First-principles data

Formula	Symmetry	Method	ΔE_mix vs. I-4 HgGaAlTe4 and I-4 CdGaAlTe4 [meV atom⁻¹]
Al2Ga2HgCdTe8	C2	SevenNet-0 (machine-learned potential)	-0.227